Simulation summary

| formula | space group | case | theory | remark | formation energy [eV] |
|---|---|---|---|---|---|
| orthorhombic BaZnOS | Pca2_1 | neutral vacant sulfur site (Va_S), 32-atom supercell, referenced to the pure elements | SevenNet-l3i5+D3(BJ) (machine-learned potential) | - | 3.75 |
| monoclinic AgCu8Sn3 | C2 | neutral silver-on-tin antisite defect (Ag_Sn) (next to 12 Cu), 48-atom supercell, referenced to the pure elements | vdW-DF-C09 | doubtful: it includes the strain energy of another functional's geometry | 0.19 |
| monoclinic KLiMgO2 | C2/m | neutral lithium-on-potassium antisite defect (Li_K), 30-atom supercell, referenced to the pure elements | DFT-r2SCAN | - | -0.02 |
| hexagonal Y6AlSb2 | P-62m | neutral carbon interstitial (C_i), 27-atom supercell, referenced to the pure elements | DFT-PBEsol | - | -0.80 |
| monoclinic Mo4S2Se5Te | Pm | neutral tellurium-on-molybdenum antisite defect (Te_Mo) (next to 1 S, 3 Se and 2 Te), 24-atom supercell, referenced to the pure elements | rVV10 | - | 4.73 |
| monoclinic Sr2LuBiO6 | C2/m | neutral lutetium-on-strontium antisite defect (Lu_Sr), 30-atom supercell, referenced to the pure elements | vdW-DF-cx | doubtful: it includes the strain energy of another functional's geometry | -1.35 |
| orthorhombic Bi3TaO7 | C222_1 | neutral vacant tantalum site (Va_Ta), 44-atom supercell, referenced to the pure elements | DFT-r2SCAN | - | 14.03 |
| rhombohedral Ga5Al2P7 | R3m | neutral vacant phosphorus site (Va_P) (site 3 of 7), 42-atom supercell, referenced to the pure elements | DFT-PBEsol | - | 3.45 |
| BaPdP | P213 | neutral C interstitial, 24-atom cell, from the pure elements | r2SCAN+SOC | doubtful: it includes the strain energy of another functional's geometry | 2.58 |
| triclinic In2Al4PSb5 | P1 | neutral phosphorus-on-aluminum antisite defect (P_Al) (site 1 of 4), 24-atom supercell, referenced to the pure elements | MS1 | doubtful: it includes the strain energy of another functional's geometry | 2.11 |
| rhombohedral KNaSn2Cl6 | R3 | neutral vacant chlorine site (Va_Cl) (site 2 of 2), 40-atom supercell, referenced to the pure elements | DFT-PBEsol | doubtful | 3.12 |
| tetragonal Pt2PdCu3 | P4/mmm | neutral vacant copper site (Va_Cu) (next to 4 Cu, 4 Pd and 4 Pt), 54-atom supercell, referenced to the pure elements | MACE-MPA-0 (machine-learned potential) | - | 1.37 |
| monoclinic AgAl | C2/m | neutral oxygen interstitial (O_i), Ag-rich limit, 24-atom supercell | MACE-MPA-0 (machine-learned potential) | - | -4.30 |
| tetragonal La2Pt3InGe4 | P-4m2 | neutral lanthanum-on-platinum antisite defect (La_Pt) (4-fold site), 30-atom supercell, referenced to the pure elements | AM05 | doubtful: it includes the strain energy of another functional's geometry | 1.80 |
| tetragonal Ti5InGa2 | I4/mcm | neutral indium-on-titanium antisite defect (In_Ti) (14-fold site), 32-atom supercell, referenced to the pure elements | optPBE-vdW | doubtful: it includes the strain energy of another functional's geometry | 0.68 |
| Y6AsSb5 | C2/m | neutral Sb vacancy (site 1 of 3), 36-atom cell, from the pure elements | DFT-PBEsol | - | 3.06 |
| GeS2O8 | C2/m | neutral Li interstitial, 33-atom cell, from the pure elements | r2SCAN+D3(BJ) | doubtful | -2.51 |
| triclinic Ag4Al7 | P1 | neutral aluminum-on-silver antisite defect (Al_Ag) (site 3 of 4), Al-rich limit, 33-atom supercell | DFT-HSE06 | doubtful: it includes the strain energy of another functional's geometry | 0.13 |
| cubic U3As4 | I-43d | neutral vacant uranium site (Va_U), As-rich limit, 28-atom supercell | DFT-HSE06 | doubtful: it includes the strain energy of another functional's geometry | 0.95 |
| monoclinic Y2Pt2In3 | C2/m | neutral vacant platinum site (Va_Pt), 28-atom supercell, referenced to the pure elements | PET-MAD-S 1.6 (machine-learned potential) | - | 2.33 |
| hexagonal Ba3ZrRu2O9 | P6_3/mmc | neutral vacant barium site (Va_Ba) (site 2 of 2), 30-atom supercell, referenced to the pure elements | DFT (LDA) | doubtful: it includes the strain energy of another functional's geometry | 6.94 |
| tetragonal Ag4Zn3 | I4/mmm | neutral vacant silver site (Va_Ag) (site 1 of 2), Zn-rich limit, 35-atom supercell | r2SCAN+D3(BJ)-ATM | - | 0.56 |
| orthorhombic Ru2Cl5I | Amm2 | neutral vacant ruthenium site (Va_Ru), 32-atom supercell, referenced to the pure elements | r2SCAN+SOC | doubtful: it includes the strain energy of another functional's geometry | 2.13 |
| tetragonal Rh2PtAl | I-4m2 | neutral vacant rhodium site (Va_Rh) (site 2 of 2), 32-atom supercell, referenced to the pure elements | SCAN+rVV10 | - | 0.72 |
| trigonal RbNaPtF6 | P312 | neutral argon interstitial (Ar_i), 27-atom supercell, referenced to the pure elements | DFT-HSE06 | doubtful: it includes the strain energy of another functional's geometry | 0.68 |
| trigonal Cd4Zn4S5Te3 | P3m1 | neutral vacant sulfur site (Va_S) (site 1 of 5), 48-atom supercell, referenced to the pure elements | DFT (LDA) | doubtful: it includes the strain energy of another functional's geometry | 3.42 |
| tetragonal PbC4O4 | I4_1/amd | neutral oxygen interstitial (O_i), 36-atom supercell, referenced to the pure elements | DFT-r2SCAN | - | 2.55 |
| W2TiMoS8 | P3m1 | neutral W-on-Ti antisite, 48-atom cell, from the pure elements | vdW-DF3-opt1 | doubtful: it includes the strain energy of another functional's geometry | 1.53 |
| trigonal Sn2GeSe3 | P3m1 | neutral vacant germanium site (Va_Ge), 24-atom supercell, referenced to the pure elements | DFT-PBEsol | doubtful | 0.45 |
| tetragonal Ba3In2O4S2 | I4/mmm | neutral vacant sulfur site (Va_S), 33-atom supercell, referenced to the pure elements | N12 | doubtful: it includes the strain energy of another functional's geometry | 2.23 |
| Cs4O5At | I4 | neutral Cs vacancy, 30-atom cell, from the pure elements | DFT-PBEsol | - | 2.69 |
| orthorhombic Cd4SSe3 | Amm2 | neutral sulfur interstitial (S_i), 32-atom supercell, referenced to the pure elements | DFT-r2SCAN | - | 1.24 |